DFT-r2SCAN gives SnPb2Se3 [Immm] (using the Pb2SnS3 cell parameters) a mean nearest-neighbour (NN) spacing of 2.937 Å and an average distance from the Se site to its 6 nearest neighbors of 2.962 Å.
DFT-PBEsol gives PtSr2Ge [Amm2] a lowest q = 0 optical phonon frequency ν_opt (minus sign if imaginary) of 50.96 cm^-1, an electron-phonon interaction constant lambda of 0.460 and a 300 K electron mean free path of 4.258 nm.
DFT-PBEsol gives Zn3Cd2S3Se2 [Imm2] a conduction-band effective mass of 0.11 m₀.
DFT-PBEsol predicts that Zn2HgBeMg2Te6 [C2] (shear strain of +2.25% between the [100] and [010] directions) (remark: doubtful) has a static k value of 11.3.
DFT-PBEsol predicts that Sn2In2CdMg3Sr2 [C2] has a formation enthalpy of -0.41 eV per atom.
DFT-HSE06 predicts that Pb3InLa6 [Pmm2] (remark: doubtful: it relaxed to a cell whose proportions differ from the given one's by over 8%) has a formation enthalpy of -0.64 eV per atom.
MACE-MPA-0 (machine-learned potential) gives NiCu2Sr2O2Se2 [I4/mmm] (remark: doubtful: it relaxed to a cell whose proportions differ from the given one's by over 8%) a lowest q = 0 optical phonon frequency ν_opt (minus sign if imaginary) of -126.5 cm^-1.
WC predicts that Zn2Cd4Se5Te [P3m1] (remark: doubtful: it includes the strain energy of another functional's geometry) has a formation enthalpy of -0.52 eV per atom.
DFT-HSE06 predicts that Ag5Cu2 [C2/m] (using the Pt2Ag5 cell parameters) has a computed E_gap of 0.00 eV.
DFT-r2SCAN gives Sc4LaP4As [Imm2] a formation enthalpy of -1.64 eV per atom.
PBEsol+U predicts that ZnHg4Se5 [R3m] has a volume per atom of 27.5 Å³/atom.
DFT (LDA) gives TiAg2BeS4 [I-42m] a bulk modulus B of 85 GPa.
DFT (LDA) predicts that AlIn3PAs3 [Pmm2] (at a pressure of 2 GPa) has a lowest q = 0 optical phonon frequency ν_opt (minus sign if imaginary) of 42.23 cm^-1.
DFT-PBEsol gives ZnPb3SeTe3 [Pm] (remark: without LO-TO splitting) a highest Γ-point phonon frequency of 218 cm^-1.
vdW-DF3-opt1 gives Sn4Cu [Ccce] (-2% strain applied along the [010] axis) an electronic density of states near the Fermi level (within about 0.2 eV) of 0.456 states/eV per atom.
HSE06+BSE gives TlKI2 [R3m] a n(589 nm) with excitonic effects of 2.315.